Computed values

Task: estimate the r²SCAN result for melt-quenched amorphous Si<sub>55</sub>C<sub>45</sub> (density 2.680 g/cm³) (remark: a learned potential made the glass).
Answer: zero-frequency dielectric constant 14.551

Task: estimate the r²SCAN result for amorphous As5Se95 (remark: a learned potential made the glass).
Answer: zero-frequency dielectric constant 7.951

Q: What does r²SCAN give for melt-quenched amorphous 5.8Al<sub>2</sub>O<sub>3</sub>·94.2TeO<sub>2</sub> (remark: a learned potential made the glass)?
A: The zero-frequency dielectric constant is 19.092.

Task: estimate the r²SCAN result for melt-quenched amorphous 26.6Al<sub>2</sub>O<sub>3</sub>-50.6SiO<sub>2</sub>-22.8HfO<sub>2</sub> (mol%) (remark: a learned potential made the glass).
Answer: zero-frequency dielectric constant 7.459

Task: estimate the r²SCAN result for melt-quenched amorphous Si<sub>67</sub>C<sub>22</sub>N<sub>11</sub> (density 2.581 g/cm³) (remark: a learned potential made the glass).
Answer: zero-frequency dielectric constant 15.709

Task: estimate the r²SCAN result for melt-quenched amorphous Ge<sub>42</sub>Se<sub>23</sub>S<sub>35</sub> (remark: a learned potential made the glass).
Answer: zero-frequency dielectric constant 13.041

Q: What does r²SCAN give for melt-quenched amorphous Ge<sub>46</sub>Se<sub>54</sub> (remark: a learned potential made the glass)?
A: The zero-frequency dielectric constant is 17.777.

Task: estimate the r²SCAN result for melt-quenched amorphous 68.7ZnO-17.5In<sub>2</sub>O<sub>3</sub>-10.8SnO<sub>2</sub>-3Ga<sub>2</sub>O<sub>3</sub> (mol%) (remark: a learned potential made the glass).
Answer: zero-frequency dielectric constant 13.606

Q: What does r²SCAN give for melt-quenched amorphous 57.8HfO<sub>2</sub>-35.3TiO<sub>2</sub>-7La<sub>2</sub>O<sub>3</sub> (mol%) (remark: a learned potential made the glass)?
A: The zero-frequency dielectric constant is 23.007.

Task: estimate the r²SCAN result for amorphous Mg28In26Sn23Zn23 oxide (remark: a learned potential made the glass).
Answer: zero-frequency dielectric constant 14.482

Q: What does r²SCAN give for melt-quenched amorphous 50.3ZrO<sub>2</sub>-42.8HfO<sub>2</sub>-7Sc<sub>2</sub>O<sub>3</sub> (mol%) (remark: a learned potential made the glass)?
A: The zero-frequency dielectric constant is 21.855.

Q: What does r²SCAN give for melt-quenched amorphous 18.8In<sub>2</sub>O<sub>3</sub>-37.7ZnO-32.5SnO<sub>2</sub>-11Ga<sub>2</sub>O<sub>3</sub> (mol%) (remark: a learned potential made the glass)?
A: The zero-frequency dielectric constant is 14.799.

Task: estimate the r²SCAN result for melt-quenched amorphous 46.4SiO<sub>2</sub>-22.5Al<sub>2</sub>O<sub>3</sub>-22.5B<sub>2</sub>O<sub>3</sub>-8.7ZrO<sub>2</sub> (mol%) (remark: a learned potential made the glass).
Answer: zero-frequency dielectric constant 5.761

Q: What does r²SCAN give for melt-quenched amorphous 57.1SiO<sub>2</sub>-22.9Y<sub>2</sub>O<sub>3</sub>-20B<sub>2</sub>O<sub>3</sub> (mol%) (remark: a learned potential made the glass)?
A: The zero-frequency dielectric constant is 7.902.

Task: estimate the r²SCAN result for amorphous Ta58Nb42 oxide (remark: a learned potential made the glass).
Answer: zero-frequency dielectric constant 19.426

Task: estimate the r²SCAN result for melt-quenched amorphous 78.8SnO<sub>2</sub>-13.9Ga<sub>2</sub>O<sub>3</sub>-7.3Al<sub>2</sub>O<sub>3</sub> (mol%) (remark: a learned potential made the glass).
Answer: zero-frequency dielectric constant 12.734

Q: What does r²SCAN give for amorphous Ti52La48 oxide (remark: a learned potential made the glass)?
A: The zero-frequency dielectric constant is 25.582.

Q: What does r²SCAN give for melt-quenched amorphous Al<sub>0.89</sub>Si<sub>0.11</sub>O<sub>0.745</sub>N<sub>0.54</sub> (remark: a learned potential made the glass)?
A: The zero-frequency dielectric constant is 9.395.

Task: estimate the r²SCAN result for melt-quenched amorphous Ge<sub>34</sub>As<sub>20</sub>Se<sub>46</sub> (remark: a learned potential made the glass).
Answer: zero-frequency dielectric constant 13.545

Task: estimate the r²SCAN result for melt-quenched amorphous Ge<sub>47</sub>S<sub>53</sub> (remark: a learned potential made the glass).
Answer: zero-frequency dielectric constant 17.389

Q: What does r²SCAN give for melt-quenched amorphous 57.3TiO<sub>2</sub>-38.5GeO<sub>2</sub>-4.2Al<sub>2</sub>O<sub>3</sub> (mol%) (remark: a learned potential made the glass)?
A: The zero-frequency dielectric constant is 14.984.

Task: estimate the r²SCAN result for melt-quenched amorphous Ge<sub>35</sub>Te<sub>30</sub>Se<sub>35</sub> (remark: a learned potential made the glass).
Answer: zero-frequency dielectric constant 15.421

Q: What does r²SCAN give for melt-quenched amorphous 53.8In<sub>2</sub>O<sub>3</sub>-38.5GeO<sub>2</sub>-7.7SnO<sub>2</sub> (mol%) (remark: a learned potential made the glass)?
A: The zero-frequency dielectric constant is 13.805.

Q: What does r²SCAN give for melt-quenched amorphous Si<sub>0.9</sub>Ba<sub>0.1</sub>O<sub>0.407</sub>N<sub>0.996</sub> (remark: a learned potential made the glass)?
A: The zero-frequency dielectric constant is 8.813.